According to rev-vdW-DF2, *Al(C2H5)2Cl → *Al(C2H5)2 + *Cl on the Al/Ru-terminated RuAl(110) facet (remark: this method missed its lab check) has an activation barrier from the adsorbed reactant of 0.29 eV and an energy of the transition state relative to the gas-phase reactant of -2.05 eV.
According to r2SCAN+rVV10//rev-vdW-DF2, bond scission in CH3OH* to give CH3* and OH* on Mo(321) with a pre-existing C6H6 adlayer of density 1.2 nm⁻² (slab cell with a surface area of 1.67 nm²) (remark: the same calculation in rev-vdW-DF2 missed its lab check on clean surfaces' barriers) has an activation barrier from the adsorbed reactant of 0.74 eV and a reverse activation barrier from the separately adsorbed products of 3.26 eV.
According to rev-vdW-DF2, the reaction Rh(EtCp)(chd)* → Rh(cyclo[C(CHCH3)CHCHCHCH])(chd)* + H* on Rh(211) precovered with 7.9 NH per nm² (1.78 nm² cell, chd: 1,3-cyclohexadiene) (remark: this method missed its lab check on clean surfaces' barriers) has an activation barrier from the adsorbed reactant of 1.48 eV and an energy of the transition state relative to the gas-phase reactant of 0.44 eV.
At the r2SCAN+rVV10//rev-vdW-DF2 level, Ru(CO)5(a) → Ru(CO)4(a) + CO(a) on hydrogen-precovered ruthenium (0001) at 10.1 H nm⁻² (slab cell with a surface area of 1.59 nm²) (remark: the same calculation in rev-vdW-DF2 missed its lab check on clean surfaces' barriers; a ligand is bound by another atom than usual; an adsorbed state may be short-lived; it may split as it lands; the search may have missed a lower arrangement of the layer) shows an activation barrier from the adsorbed reactant of 0.46 eV.
According to rev-vdW-DF2, the reaction Hf(CH3O)(MeCp)2* → Hf(MeCp)2* + CH3O* on Hf/N-terminated HfN(100) (remark: this method missed its lab check) has an activation barrier from the adsorbed reactant of 1.06 eV.
At the r2SCAN+rVV10//rev-vdW-DF2 level, the reaction Ir(EtCp)(CO)2* → Ir(cyclo[C(CHCH3)CHCHCHCH])(CO)2* + H* on Ir(111) precovered with 5.6 CO per nm² (slab cell with a surface area of 1.61 nm²) (remark: the same calculation in rev-vdW-DF2 missed its lab check on clean surfaces' barriers) shows an activation barrier from the adsorbed reactant of 0.70 eV.
At the r2SCAN+rVV10//rev-vdW-DF2 level, the reaction Ti(N(CH3)2)3(Cp)* → Ti(cyclo[CCHCHCHCH])(N(CH3)2)3* + H* on Si/Ti-terminated C54-TiSi2(131) (axes a < b < c) (remark: the same calculation in rev-vdW-DF2 missed its lab check; an adsorbate's ring lies on the surface, and has nearly left its metal; the barrier may be too low, as DFT didn't follow the whole path) shows an activation barrier from the adsorbed reactant of 0.09 eV.
According to RPBE//rev-vdW-DF2, the reaction Ni(iPr-dad)2* → Ni(iPr-dad)* + iPr-dad* on Ni/Si-terminated NiSi(010) (axes b < a < c) (iPr-dad: 1,4-diisopropyl-1,4-diazabutadiene) (remark: the surface itself rearranges; the barrier may be far too high, as the path may not begin at the reactant's lowest pose; may include a sideways shift of the top layer, which this method favours; the saddle is mainly another motion than the bond's breaking) has an activation barrier from the adsorbed reactant of 0.66 eV.
At the rev-vdW-DF2 level, the reaction Co(acac)2* → Co(acac)* + acac* on Si-terminated CoSi2(111) precovered with 16.1 Si per nm² (1.49 nm² cell, acac: acetylacetonate) (remark: this method missed its lab check on clean surfaces' barriers; the barrier may be too high, as the path starts above the reactants' lowest state; the program warned about an electronic state) shows an activation barrier from the adsorbed reactant of 0.96 eV, an energy of the transition state relative to the gas-phase reactant of -1.01 eV and an energy of the transition state less that on the clean surface, both relative to the gas of 0.38 eV.
At the optB88-vdW//rev-vdW-DF2 level, the reaction SiH3N(CH3)2* → N(CH3)2* + SiH3* on Si-terminated tetragonal MoSi2(112) precovered with 19.4 Mo per nm² (1.24 nm² cell) (remark: the same calculation in rev-vdW-DF2 missed its lab check on clean surfaces' barriers; the surface itself rearranges; the layer rearranges into a lower form than its reference; an adsorbed state may be short-lived; it may split as it lands; the barrier may be too high, as the path starts above the reactants' lowest state; the layer rearranges into a higher form than its reference, and a lower one may exist) shows an activation barrier from the adsorbed reactant of 1.45 eV.
According to optB88-vdW//rev-vdW-DF2, AlH3Cl* → AlH3* + Cl* on Al/Cu-terminated θ-CuAl2(101) (remark: the same calculation in rev-vdW-DF2 missed its lab check) has an activation barrier from the adsorbed reactant of 0.14 eV.
According to optB88-vdW//rev-vdW-DF2, the elementary step MoO2Br2* → MoOBr2* + O* on the Si termination of Mo3Si(110) at 17.7 nm⁻² Mo precoverage (slab cell with a surface area of 1.35 nm²) (remark: the same calculation in rev-vdW-DF2 missed its lab check on clean surfaces' barriers; it may split as it lands; the barrier may be too high, as the path starts above the reactants' lowest state) has an activation barrier from the adsorbed reactant of 0.46 eV.